DFT results

## a shorted capacitor of wurtzite Al0.67Sc0.33N (0001) between Ti-ended TiN(111) electrodes, 8 cation planes thick, ordered alloy with zigzag chains of the rarer cation, rock-salt TiN strained to fit the film, single domain, with In in place of all the outermost cations at its top interface, polarized away from the top interface
LDA on r2SCAN+rVV10 geometries results
remark: the same calculation in HSE06 missed its lab check; the electrode is strained by up to 5.6%; an interface reacted
Φn (P pointing away from the interface): 1.53 eV
n-type SBH (polarization into the interface): 1.30 eV
hole barrier Φh at the interface with negative bound polarization charge: 1.12 eV
hole barrier height for polarization directed toward the interface: 1.35 eV

## reaction chd* → cyclo[CH2CHCHCHCHCH]* + H* on Mo(110) precovered with 1.7 PhEt per nm², 1.75 nm² cell, PhEt: ethylbenzene, chd: 1,3-cyclohexadiene
r2SCAN+rVV10//rev-vdW-DF2 results
remark: the same calculation in rev-vdW-DF2 missed its lab check on clean surfaces' barriers; the layer rearranges into a higher form than its reference, and a lower one may exist; the search may have missed a lower arrangement of the layer; the clean surface's cell may differ in width
transition-state destabilization relative to the clean surface, both energies referenced to the gas (positive = less stable): 0.59 eV

## α-germanium, indium on a lattice site (In_Ge), defect charge of -1
PBEsol (partly with r2SCAN force constants) + T-matrix results
remark: not checked against measurements; the host's gap nearly or wholly closes in this functional
lowest resonance frequency of phonon scattering from scattering phase shifts, sharp and broad resonances alike: 1.7 THz

## amorphous oxide with a metal composition of In:Ga:Zn = 2:1:1, In atom (bonded to 6 O; 3.56 Å from the defect) at an O vacancy (charge +2; the missing O was bonded to 3 In and 1 Ga; nearest metals In at 2.2 Å, In at 2.3 Å, Ga at 2.4 Å, In at 2.5 Å and In at 3.3 Å)
r²SCAN results
remark: not checked against measurements; a learned potential made the glass; without the cell's charged background, about 0.2 eV higher per unit of positive charge; with the core hole its sign may differ
initial-state In 1s core-level binding energy shift relative to the In average in the defect-free film: 0.41 eV
In 1s BE shift (initial state only, same atom, defective minus pristine): 0.08 eV

## Ga2O3 (amorphous), O atom (bonded to 2 Ga; 3.32 Å from the defect) at an O vacancy holding one H (charge +1; as H on metal; the missing O was bonded to 3 Ga; nearest metals Ga at 1.7 Å, Ga at 1.9 Å, Ga at 2.3 Å, Ga at 3.0 Å and Ga at 3.7 Å)
LAK on r2SCAN geometries results
remark: such values missed their lab check; a learned potential made the glass
nuclear quadrupole coupling constant C_Q of ¹⁷O: 4.04 MHz

## amorphous oxide with a metal composition of In:Ga:Zn = 2:1:3, O atom (bonded to 2 In and 2 Zn at 1.96 to 2.31 Å), pristine structure from quench run 7
LAK on r2SCAN geometries results
remark: such values missed their lab check; a learned potential made the glass
nuclear quadrupole coupling constant C_Q of ¹⁷O: 1.43 MHz

## Y/Al co-doped BaTiO3 perovskite (2 Y replacing Ba and 2 Al replacing Ti per 8 f.u.), unstressed Cm phase, single quasi-random configuration, pseudocubic frame with a ≤ b ≤ c
GGA-PBEsol results
remark: not checked against measurements; the cell is polar, so this may be a frozen ferroelectric's response; its symmetry isn't settled; includes local shifts around the defects
ionic polarisation (point-charge model, formal valences): 27.7 μC/cm2

## second transition state in the aqueous oxidation of the Si-H bond of SiH(SiH3)2-H (a cluster model of silicon) by HO2⁻, 4 further explicit waters, etchant at 1 mol/L, multistep oxidation; at this point: H-O forms, Si-H breaks and O-O breaks
B3LYP-D4/C-PCM results
Si–H distance to the leaving group: 1.620 Å
magnitude of the imaginary vibrational frequency: 640 cm⁻¹